Computed values

[HSE] alpha-quartz SiO2 in P3221, B on Si's site next to C on Si's site, charge 0, spin 1/2, about C1 symmetry, nucleus: C with 3 O at 1.20 to 1.34 Å, part of the defect, 2.6 Å from the atom with the most spin: isotropic HFCC for ¹³C = -0.18 MHz, axial component b of the carbon-13 hyperfine tensor (A∥ = a + 2b) = 0.97 MHz, spin density integrated over the atom's Voronoi cell = 0.000 electrons
[LAK on r²SCAN geometries] amorphous InGaZnO4 cooled from the melt at 270 K/ps, Zn atom (bonded to 4 O; to 5 O without the defect; 3.71 Å from the defect) at an O vacancy (charge 0; the missing O was bonded to 1 In, 1 Ga and 1 Zn; nearest metals Zn at 1.3 Å, Ga at 2.0 Å, In at 2.4 Å, Ga at 3.2 Å and Ga at 3.5 Å) (remark: such values missed their lab check; a learned potential made the glass): ⁶⁷Zn quadrupolar coupling constant C_Q = -19.3 MHz